First-principles data

triclinic Cd3 Hg3 Se2 Te4 (space group P1) | HSE | calculated widest gap near the Fermi level: 0.864 eV | calculated gap between filled and empty levels: 0.864 eV
orthorhombic Cd4 Se3 Te1 (space group Amm2) | DD-r2SCANH | calculated widest gap near the Fermi level: 1.481 eV | calculated gap between filled and empty levels: 1.481 eV
Hf2PtS6 (space group P-3m1), As substituting for S (site 3 of 3), 1 in 24 | HSE06+D3(BJ) (remark: doubtful) | calculated widest gap near the Fermi level: 0.802 eV
tetragonal As1 Ca2 K2 P1 (space group P4mm), neutral Ca vacancy, simulation box of 24 atoms | r²SCAN | calculated widest gap near the Fermi level: 1.452 eV | calculated gap between filled and empty levels: 0.000 eV